First-principles data

formula, symmetry, method, result
K2BrCl, "R-3m, no. 166", r2SCAN+rVV10, K-site V_zz 0.023 ×10²¹ V/m²; asymmetry parameter η of the K EFG tensor 0.00; K NQCC (absolute value) 0.033 MHz; highest nuclear quadrupole resonance frequency of potassium 0.016 MHz; Br-site V_zz 1.30 ×10²¹ V/m²; asymmetry parameter η of the Br EFG tensor 0.00
CoPdP, "P4/nmm, no. 129", DFT-r2SCAN, Co-site V_zz -1.73 ×10²¹ V/m²; asymmetry parameter η of the Co EFG tensor 0.00; Co NQCC (absolute value) 17.6 MHz; highest nuclear quadrupole resonance frequency of cobalt 3.77 MHz; P-site V_zz -1.46 ×10²¹ V/m²; asymmetry parameter η of the P EFG tensor 0.00
CaYNi4, "F-43m, no. 216", DFT-r2SCAN, Ca-site V_zz 0.00 ×10²¹ V/m²; Y-site V_zz 0.00 ×10²¹ V/m²; Ni-site V_zz -2.72 ×10²¹ V/m²; asymmetry parameter η of the Ni EFG tensor 0.00; Ni NQCC (absolute value) 10.7 MHz; highest nuclear quadrupole resonance frequency of nickel 5.33 MHz
Zr2PdGa, "P4/mmm, no. 123", DFT-r2SCAN, Zr-site V_zz -0.54 ×10²¹ V/m²; asymmetry parameter η of the Zr EFG tensor 0.64; Zr NQCC (absolute value) 2.28 MHz; highest nuclear quadrupole resonance frequency of zirconium 0.641 MHz; Pd-site V_zz 4.10 ×10²¹ V/m²; asymmetry parameter η of the Pd EFG tensor 0.00
HfTiTa14, "Cmmm, no. 65", DFT-r2SCAN, Hf-site V_zz 4.50 ×10²¹ V/m²; asymmetry parameter η of the Hf EFG tensor 0.02; Hf NQCC (absolute value) 367 MHz; highest nuclear quadrupole resonance frequency of hafnium 78.6 MHz; Ti-site V_zz 1.02 ×10²¹ V/m²; asymmetry parameter η of the Ti EFG tensor 0.18
Mg7InSn2, "I4/mmm, no. 139", DFT-r2SCAN, In-site V_zz -5.34 ×10²¹ V/m²; asymmetry parameter η of the In EFG tensor 0.00; In NQCC (absolute value) 99.7 MHz; highest nuclear quadrupole resonance frequency of indium 16.6 MHz; Sn-site V_zz 5.19 ×10²¹ V/m²; asymmetry parameter η of the Sn EFG tensor 0.00
Cs4N2Br3, "C2/c, no. 15", r2SCAN+rVV10, N-site V_zz 9.48 ×10²¹ V/m²; asymmetry parameter η of the N EFG tensor 0.08; N NQCC (absolute value) 4.69 MHz; highest nuclear quadrupole resonance frequency of nitrogen 3.61 MHz
Pd3Bi2As, "Cmc21, no. 36", DFT-r2SCAN, Bi-site V_zz 41.9 ×10²¹ V/m²; asymmetry parameter η of the Bi EFG tensor 0.65; Bi NQCC (absolute value) 427 MHz; highest nuclear quadrupole resonance frequency of bismuth 68.7 MHz; As-site V_zz -6.19 ×10²¹ V/m²; asymmetry parameter η of the As EFG tensor 0.27
LiTl2Rh3F12, "R-3m, no. 166", DFT-r2SCAN, Rh-site V_zz -9.23 ×10²¹ V/m²; asymmetry parameter η of the Rh EFG tensor 0.11
LiFeP, "P4/nmm, no. 129", DFT-r2SCAN, P-site V_zz 1.44 ×10²¹ V/m²; asymmetry parameter η of the P EFG tensor 0.83
Y2ScIr2, C2/m, DFT-r2SCAN, Sc-site V_zz 0.47 ×10²¹ V/m²; asymmetry parameter η of the Sc EFG tensor 0.37; Sc NQCC (absolute value) 2.48 MHz; highest nuclear quadrupole resonance frequency of scandium 0.523 MHz
Ag2PdF4, "I4/mmm, no. 139", DFT-r2SCAN, Ag-site V_zz 0.97 ×10²¹ V/m²; asymmetry parameter η of the Ag EFG tensor 0.00; F-site V_zz 11.1 ×10²¹ V/m²; asymmetry parameter η of the F EFG tensor 0.36